Calculated properties

* V2AlC (0001) on AlSb (110): r²SCAN+rVV10 (remark: this method failed a lab check: work of separation) ideal work of separation (W_sep) 2.72 J m⁻²
* CaSe (100) on cubic CdS (100): r²SCAN+rVV10 ideal work of separation (W_sep) 0.852 J m⁻², shortest film–substrate distance 2.89 angstrom, interfacial dipole -0.909 eV
* NaCl (100) on ZnAl2Se4 (001), coincidence cell 2: r²SCAN+rVV10 ideal work of separation (W_sep) 0.235 J m⁻², shortest film–substrate distance 2.34 angstrom, interfacial dipole -3.30 eV
* Fm-3m Cs2ZrCl6(100) on Fm-3m Cs2TeCl6(100), fit 3: r²SCAN+rVV10 ideal work of separation (W_sep) 0.545 J m⁻², shortest film–substrate distance 3.67 angstrom, interfacial dipole -0.125 eV